DFT results

When La3LuBiSb3 in Amm2 is calculated with r2SCAN, the volume per atom is 33.9 Å³/atom. When Ag5Pt4Ni in #47 is calculated with r2SCAN+rVV10 (remark: doubtful), the volume per atom is 15.6 Å³/atom. We ran HSE06 on HgCd4SSe4 in R3m and found that its volume per atom is 28.4 Å³/atom. When La2MnAlO6 in R-3 is calculated with PBEsol, the volume per atom is 11.3 Å³/atom. We ran r2SCAN on PtAuPb2 in #164 and found that its volume per atom is 24.1 Å³/atom. We ran MACE-MPA-0+D3(BJ) (machine-learned potential) on Hf2ZrSnS8 in #1 (at 1 GPa) and found that its volume per atom is 21.4 Å³/atom. We ran r2SCAN+rVV10 on Ti5Pt4Au in P4/mmm and found that its volume per atom is 15.4 Å³/atom. We ran HISS+SOC on Mg2AgF5 in #63 (+1% biaxial strain in the (001) plane) and found that its volume per atom is 12.7 Å³/atom.